Crystal & Case & Method & Remark & Isotropic Si-29 hyperfine coupling of the atom with the most spin (charge state 0) [MHz] \\
\hline
near-interface H interstitial in Si₄O₅N₂/Si(001) & 1.3 Å on the Si side of interface 1, coordinated by 1 N at charge +1 and by 1 Si at charge -1 & DFT-HSE06 & one site in one model; its rebonding leaves an atom further out short of a bond; this method missed its lab check & -347.4 \\
an O vacancy with added F near the interface of SiO2 on Si0.75Ge0.25(001) strained to Si & 0.3 Å into the Si0.75Ge0.25 from interface 1 & DFT-HSE06 & one site in one model; this method missed its lab check & -401.2 \\